DFT results

When CaGe2Si2 in P63/mmc is calculated with PET-OMAD-S (machine-learned potential), the minimum optical phonon frequency ω_min at the Γ point (imaginary modes negative) is 68.28 cm-1.
We ran r²SCAN on PdNiGe in P4/nmm (+0.5% [110] uniaxial strain) and found that its density of states N(E) averaged over approximately EF ± 0.2 eV is 0.162 states/eV per atom, its strain energy per atom is 0.208 meV per atom and its axial stress under uniaxial loading (tensile positive) is 0.988 GPa.
When Y6MoO12 in R-3 is calculated with GGA-PBEsol, the minimum optical phonon frequency ω_min at the Γ point (imaginary modes negative) is 108.8 cm-1, the mean high-frequency relative permittivity is 4.917, the directionally averaged long-wavelength refractive index is 2.217 and the Δn (ne − no) is -0.061.
We ran PBEsol+SOC on Zr3CoNi2Zn3 in P-62m and found that its density of states N(E) averaged over approximately EF ± 0.2 eV is 0.876 states/eV per atom and its maximum atom-resolved spin moment is 0.000 Bohr magnetons.
When In4Ga3P3As4 in R3m (+1.5% uniaxial strain along [0001]) is calculated with PBE0, the atomic volume is 25.1 Å3/atom.
We ran PET-OMat-S (machine-learned potential) on CaCo2Si2 in I4/mmm and found that its minimum optical phonon frequency ω_min at the Γ point (imaginary modes negative) is 207.6 cm-1.
We ran PET-MAD-S 1.6 (machine-learned potential) on InAlPAs in R3m (biaxially strained by +0.5% in the (0001) plane) and found that its average lattice thermal conductivity at 300 K is 32.87 W m-1 K-1, its κL (⊥ c, 300 K) is 34.66 W m-1 K-1, its κL along the c axis at 300 K is 29.29 W m-1 K-1 and its average κL at 300 K (isotopically pure) is 32.94 W m-1 K-1.
We ran r²SCAN on MgMoCl6 in R-3 and found that its atomic volume is 22.9 Å3/atom.